compound	symmetry	case	theory	result
WIr<sub>3</sub>	#221	point defect V<sub>Ir</sub> (q = 0), 32-atom cell	DFT-LDA	near-Fermi-level density of states (DOS, window half-width ≈ 0.4 eV) 0.721 states/eV per atom
Pd<sub>2</sub>Si	#157	point defect Sn<sub>Si</sub> (site 2 of 2), 1 in 9	AM05	near-Fermi-level density of states (DOS, window half-width ≈ 0.4 eV) 0.215 states/eV per atom
TaWMo<sub>5</sub>	#107	point defect V<sub>W</sub> (q = 0), 35-atom cell	r2SCAN+SOC	near-Fermi-level density of states (DOS, window half-width ≈ 0.4 eV) 0.562 states/eV per atom
Mg<sub>4</sub>Au<sub>3</sub>As	#166	-	WC	near-Fermi-level density of states (DOS, window half-width ≈ 0.4 eV) 0.271 states/eV per atom
Ca3Mg3In8	C2/m	neutral Mg-on-Ca antisite (17-fold site), 28-atom cell	hybrid DFT (HSE06)	near-Fermi-level density of states (DOS, window half-width ≈ 0.4 eV) 0.325 states/eV per atom
Hf3Zr2WSi6C12	P31m	-	DFT (PBEsol)	near-Fermi-level density of states (DOS, window half-width ≈ 0.4 eV) 0.254 states/eV per atom; mixing energy relative to HfZrSi<sub>2</sub>C<sub>4</sub> and HfWSi<sub>2</sub>C<sub>4</sub> in the P3m1 structure -7.961 meV per atom
Zr<sub>3</sub>TiN	#12	-	DFT (r2SCAN)	near-Fermi-level density of states (DOS, window half-width ≈ 0.4 eV) 0.932 states/eV per atom
CaMnIrO<sub>4</sub>	#10	-	AM05	near-Fermi-level density of states (DOS, window half-width ≈ 0.4 eV) 0.290 states/eV per atom; spin polarization around the Fermi energy 81.22 %; highest spin magnetic moment among all atomic sites 3.607 μ_B